Simulation summary

- SnAlTi2 (P4/mmm): r2SCAN electric field gradient (EFG) V_zz at titanium nuclei 3.40 ×10²¹ V/m², η_Q(Ti) 0.75, magnitude of C_Q(Ti) 20.3 MHz, position of the highest-frequency peak in the titanium NQR spectrum 4.09 MHz, electric field gradient (EFG) V_zz at aluminum nuclei -3.11 ×10²¹ V/m², η_Q(Al) 0.00